[r²SCAN] tetragonal AlAs2Cu(101) slab (space group P-421m, no. 113): ionization energy = 5.0 eV
[r2SCAN+rVV10] tetragonal BiGaMgS4(100) slab (space group P4/nnc, no. 126): ionization energy = 6.8 eV
[r2SCAN+rVV10] rhombohedral BiNaSe2(10-14) slab (space group R-3m, no. 166): ionization energy = 5.0 eV
[r²SCAN] orthorhombic BaClF3Zn(110) slab (space group Cmc21, no. 36): ionization energy = 7.0 eV
[r2SCAN+rVV10] rhombohedral NNaSi(11-20) slab (space group R3m, no. 160): ionization energy = 2.4 eV
[r²SCAN] hexagonal O4SnSr2(10-10) slab (space group P-62m, no. 189): ionization energy = 5.6 eV
[r²SCAN] BeSc2S4 (space group Fd-3m), (310) surface: ionization energy = 5.5 eV
[r2SCAN+rVV10] monoclinic Pb2S3(111) slab (space group C2/m, no. 12): ionization energy = 4.3 eV